Computed values

Task: estimate the DFT-HSE06 result for CaPbSe2 in P4/mmm.
Answer: computed energy band gap 1.0 eV

Q: What does DFT-HSE06 give for CrO4Pt in I4_1md?
A: The computed energy band gap is 0.1 eV.

Task: estimate the DFT-HSE06 result for H2Mg2O3 in P-3m1.
Answer: computed energy band gap 5.8 eV

Q: What does an optimally tuned hybrid with spin-orbit coupling give for 1T-Se2Zr in P-3m1?
A: The computed energy band gap is 0.9 eV.
In the lab, Se2Zr (P-3m1) shows an optical gap of 1.2 eV (C6 (CdI2 type), 298 K).